First-principles data

BaAg<sub>8</sub>Te<sub>6</sub> (No. 148) / PBEsol / electronic density of states near the Fermi level (within about 0.4 eV): 0.507 states/eV per atom